{"formula": "clean (-111) surface of monoclinic ZrO2", "case": "recoil ejection of O from the surface, kick along the outward normal to the O atom, which has 2 O-Zr bonds to the surface and is outermost, 1.33 nm² cell at 0 K, one trajectory after a recoil of 10.6 eV", "xc": "r2SCAN molecular dynamics", "local moment μ_O (within atomic spheres, t = 56.7 fs) [μ_B]": 1.20, "local moment μ_O (within atomic spheres, t = 69.41 fs) [μ_B]": 1.23}
{"formula": "α-cristobalite SiO2(101) at a coverage of 4.9 F/nm²", "case": "recoil ejection of O from the surface, kick along the outward normal to the O atom, which has 2 O-Si bonds to the surface and lies 1.42 Å below the highest atom, 1.63 nm² cell at 0 K, one trajectory after a recoil of 11.92 eV", "xc": "r2SCAN molecular dynamics", "local moment μ_O (within atomic spheres, t = 4.61 fs) [μ_B]": 0.00, "local moment μ_O (within atomic spheres, t = 10.01 fs) [μ_B]": 0.00, "local moment μ_O (within atomic spheres, t = 17.61 fs) [μ_B]": 0.39, "local moment μ_O (within atomic spheres, t = 26.79 fs) [μ_B]": 1.27, "local moment μ_O (within atomic spheres, t = 41.49 fs) [μ_B]": 1.41, "local moment μ_O (within atomic spheres, t = 62.49 fs) [μ_B]": 1.49}
{"formula": "fluorinated α-Al2O3(0001), with 15.3 bridging F per nm²", "case": "recoil ejection of O from the surface, kick along the outward normal to the O atom, which has 4 O-Al bonds to the surface and lies 2.07 Å below the highest atom, 1.37 nm² cell at 0 K, one trajectory after a recoil of 23.24 eV", "xc": "r2SCAN molecular dynamics", "local moment μ_O (within atomic spheres, t = 58.33 fs) [μ_B]": 1.43, "local moment μ_O (within atomic spheres, t = 73.47 fs) [μ_B]": 1.45, "local moment μ_O (within atomic spheres, t = 91.91 fs) [μ_B]": 1.52, "local moment μ_O (within atomic spheres, t = 106.66 fs) [μ_B]": 1.56}